Simulation summary

Formula	Symmetry	Theory	Result
C14H16N10O8S2	P-1	HSE06 hybrid DFT	theoretical energy band gap 3.12 eV
cubic RbZn₁₃	Fm-3c	r2SCAN meta-GGA	Zn 3d contribution to N(E_F) in states per eV per Zn atom 0.002